B3LYP run on monoclinic SnGeO₄ (P2/c), (100)-plane biaxial strain: -3.6% finished: calculated VBM–CBM gap = 4.2 eV
DFT (PBEsol) run on scheelite strontium tungsten oxide (I4₁/a), (001)-plane biaxial strain: -1.5% finished: calculated VBM–CBM gap = 4.4 eV